DFT results

Calculations on polar orthorhombic (Pca21) HfO2 with Y on 6.25% of the cation sites and Nb on 6.25% of the cation sites ((001) epitaxial film, biaxial strain of -2%, alloy modelled by one Hf28Y2Nb2O64 SQS, spatially uniform switching where the spacer layers turn polar and the polar layers turn into spacers) with r²SCAN+rVV10 (remark: this method missed its lab check; real films switch at far lower fields) yield an E_c,int from the path's maximum slope, forward direction of 16.8 MV/cm and an intrinsic E_c from the steepest slope of the path (backward) of 18.1 MV/cm. With r²SCAN+rVV10, we obtain for La-doped polar orthorhombic ZrO2 (Pca2₁) with La on 6.25% of cation sites and charge-compensating vacancies on 1.56% of O sites (biaxially strained (-1%) (001) film, single Zr30La2O63 SQS, coherent polarization reversal, O-crossing path through Pbcm (cation planes traversed)) (remark: this method missed its lab check; real films switch at far lower fields) an E_c,int from the path's maximum slope, forward direction of 14.7 MV/cm and an intrinsic E_c from the steepest slope of the path (backward) of 13.7 MV/cm. With r²SCAN, we obtain for polar orthorhombic HfO2 (Pca2₁) with C on 1.56% of anion sites, charge-compensated by vacancies on 1.56% of O sites (homogeneous switching, Pca2_1 → Pbcm → Pca2_1 with O crossing the cation planes, stress-free Hf32CO62 cell) (remark: the same calculation in r2SCAN+rVV10 missed its lab check; real films switch at far lower fields) an E_c,int from the path's maximum slope, forward direction of 19.6 MV/cm and an intrinsic E_c from the steepest slope of the path (backward) of 19.6 MV/cm. Calculations on Pca2₁ Hf0.5Zr0.5O2 with 12.5% Gd on cation sites and 6.25% F on anion sites (unstressed, one Hf14Zr14Gd4O60F4 SQS, uniform polarization inversion, polar → tetragonal → reversed polar) with r²SCAN+rVV10 (remark: this method missed its lab check; the tetragonal structure is distorted; real films switch at far lower fields) yield an E_c,int from the path's maximum slope, forward direction of 15.4 MV/cm and an intrinsic E_c from the steepest slope of the path (backward) of 11.8 MV/cm.